Computed values

ZnTa<sub>2</sub>O<sub>6</sub> (100) (Imm2, #44), thickness t = 11.3 Å
functional: HSE06
mean nearest-neighbour (NN) spacing: 1.859 angstrom
extent of the slab's atomic coordinates along the surface normal: 10.66 angstrom
minimum interatomic distance: 1.814 angstrom

WTi2VO8 (Cmmm), P substituting for O (next to 2 Ti and 1 V), 1 in 16
functional: PBEsol
remark: not the ground state
D(E) averaged from about 0.4 eV below to about 0.4 eV above E<sub>F</sub>: 0.457 states/eV per atom
spin polarisation near the Fermi level: 40.20 %
net spin magnetisation per cell: 4.801 μ_B
largest local spin magnetic moment μ<sub>spin</sub>: 1.705 μ_B

Li3MoO3F3 (R3), neutral Li vacancy (site 2 of 3), 40-atom cell
functional: r²SCAN+D3(BJ)
net spin magnetisation per cell: 1 μ_B
largest local spin magnetic moment μ<sub>spin</sub>: 0.181 μ_B

Mg<sub>3</sub>Gd<sub>2</sub>Ni<sub>2</sub> (110) (Cmmm, #65), thickness t = 11.4 Å
functional: PBEsol
E<sub>surf</sub>: 1.14 J m-2

BeCu<sub>2</sub>SnS<sub>4</sub> (C2, #5)
functional: SCAN0
median energy of optical excitations: 7.165 eV

Ti<sub>5</sub>Se<sub>4</sub> (I4/m, #87), substitutional Li on the Ti site (12-fold site), 4% Li substitution
functional: r²SCAN+D3(BJ)-ATM
D(E) averaged from about 0.4 eV below to about 0.4 eV above E<sub>F</sub>: 0.703 states/eV per atom

GdCuO<sub>3</sub> (100) (Pnma, #62), thickness t = 6.2 Å
functional: r2SCAN
magnetization M: 1.40 μB/atom

Hf<sub>2</sub>Nb<sub>2</sub>CN<sub>3</sub> (P4/mmm, #123)
functional: r2SCAN
D(E) averaged from about 0.4 eV below to about 0.4 eV above E<sub>F</sub>: 0.402 states/eV per atom